Simulation summary

monoclinic CdPd₂ [C2/m] by r2SCAN meta-GGA -> average Cd-site bond length (12 nearest neighbors) 2.860 Å
monoclinic AuCd₅ [P2₁/m] by r2SCAN meta-GGA -> average Cd-site bond length (12 nearest neighbors) 3.119 Å
PdCd2 [C2/m] by r2SCAN meta-GGA -> average Cd-site bond length (12 nearest neighbors) 2.955 Å